Within r2SCAN, the (001) surface of L-Mg₂NF (Mg-terminated, with NF beneath) is found to have an E_surf of 0.98 J m-2.
Within r2SCAN, the (11-1) surface of fergusonite YNbO4 [C2/c] (ending in O over Y) is found to have an E_surf of 1.29 J m-2.
Within r2SCAN, the (100) surface of ordered Hf₀.₅Ti₀.₅O₂ [#65] (O-terminated, with HfTiO₂ beneath) is found to have an E_surf of 1.02 J m-2.
The (110) surface of PdAl2 [Fm-3m] (ending in half a plane of PdAl2 over PdAl2) was studied in r2SCAN, where its E_surf equals 1.47 J m-2.